DFT results

The reaction O-H* + O-Mg(OH)* → (O)2Mg* + H2O (condensation; following O-H* + MgCp2 → O-Mg(C5H5)* + CpH and then O-Mg(C5H5)* + H2O → O-Mg(OH)* + CpH; the grafted Mg is bonded to one O and two OH of the surface) on a-SiO₂ slab with a surface OH concentration of 4.1 per nm² (slab area 1.45 nm² per cell) was studied in r2SCAN+rVV10 (remark: one patch of a glass that a learned potential made; the starting surface has a lower form), where its TS bond length of the new H-O bond equals 1.32 Å, its TS bond length of the scissile O-H bond equals 1.13 Å, its TS bond length of the scissile Mg-O bond equals 1.96 Å and its lower limit of the transition-state imaginary vibrational frequency equals 550 cm-1.